SnIn₂ZnP₄ (I4̄2m); r2SCAN shifted to the HSE06 gap; static refractive index n(0): 3.08; clamped-ion dielectric permittivity ε(∞): 9.51; RI at 589 nm: 3.53; double refraction at long wavelengths: 0.010; birefringence Δn at 589 nm: 0.012; direct-transition absorption onset at α = 1 × 10⁴ cm⁻¹: 1.52 eV
LuScS2Cl2 (Pmm2); r2SCAN+rVV10 shifted to the HSE06 gap; static refractive index n(0): 2.17; clamped-ion dielectric permittivity ε(∞): 4.72; RI at 589 nm: 2.27; double refraction at long wavelengths: 0.212; birefringence Δn at 589 nm: 0.280; V-number: 15
PdLi₂H₄ (I4/mmm); r2SCAN shifted to the HSE06 gap; static refractive index n(0): 2.09; clamped-ion dielectric permittivity ε(∞): 4.36; RI at 589 nm: 2.19; double refraction at long wavelengths: 0.040; birefringence Δn at 589 nm: 0.008; direct-transition absorption onset at α = 1 × 10⁴ cm⁻¹: 3.37 eV
Sr₂BiCmO₆ (P2₁/c); r2SCAN shifted to the HSE06 gap; static refractive index n(0): 2.14; clamped-ion dielectric permittivity ε(∞): 4.56; RI at 589 nm: 2.29; double refraction at long wavelengths: 0.027; birefringence Δn at 589 nm: 0.037; direct-transition absorption onset at α = 1 × 10⁴ cm⁻¹: 2.80 eV